{"compound": "MnVF₄", "space_group": "Cmmm", "method": "r2SCAN+U", "mean vibrational wavenumber of the Mn sublattice [cm-1]": 202, "mean vibrational wavenumber of the V sublattice [cm-1]": 258, "mean vibrational wavenumber of the F sublattice [cm-1]": 281}
{"compound": "Zr₂TeS₃", "space_group": "C2/m", "method": "r2SCAN+rVV10", "mean vibrational wavenumber of the Zr sublattice [cm-1]": 151, "mean vibrational wavenumber of the Te sublattice [cm-1]": 111, "mean vibrational wavenumber of the S sublattice [cm-1]": 246}
{"compound": "Heusler ScAu₂In", "method": "r2SCAN", "mean vibrational wavenumber of the Sc sublattice [cm-1]": 183, "mean vibrational wavenumber of the Au sublattice [cm-1]": 60, "mean vibrational wavenumber of the In sublattice [cm-1]": 110}
{"compound": "Rb₂CrF₆", "space_group": "Fm-3m", "method": "r2SCAN+U", "mean vibrational wavenumber of the Rb sublattice [cm-1]": 76, "mean vibrational wavenumber of the Cr sublattice [cm-1]": 377, "mean vibrational wavenumber of the F sublattice [cm-1]": 280}
{"compound": "BaCuV2O7", "space_group": "Pnma", "method": "r2SCAN", "mean vibrational wavenumber of the Ba sublattice [cm-1]": 96, "mean vibrational wavenumber of the Cu sublattice [cm-1]": 205, "mean vibrational wavenumber of the V sublattice [cm-1]": 416, "mean vibrational wavenumber of the O sublattice [cm-1]": 423}
{"compound": "inverse trirutile Cr₂TeO₆", "method": "r2SCAN+U", "mean vibrational wavenumber of the Cr sublattice [cm-1]": 323, "mean vibrational wavenumber of the Te sublattice [cm-1]": 261, "mean vibrational wavenumber of the O sublattice [cm-1]": 498}
{"compound": "monoclinic PrSc₃(BO₃)₄", "method": "r2SCAN", "mean vibrational wavenumber of the Pr sublattice [cm-1]": 125, "mean vibrational wavenumber of the Sc sublattice [cm-1]": 286, "mean vibrational wavenumber of the B sublattice [cm-1]": 896, "mean vibrational wavenumber of the O sublattice [cm-1]": 492}
{"compound": "Ag₃O", "space_group": "P-31m", "method": "r2SCAN", "mean vibrational wavenumber of the Ag sublattice [cm-1]": 110, "mean vibrational wavenumber of the O sublattice [cm-1]": 300}